First-principles data

- TbIn3F6 (R3): HSE06 hybrid DFT (remark: 4f levels left out) theoretical minimum vertical gap between the valence and conduction bands 3.64 eV
- Ta3YS6 (P6322): r2SCAN+rVV10 heat of formation -1.6 eV per atom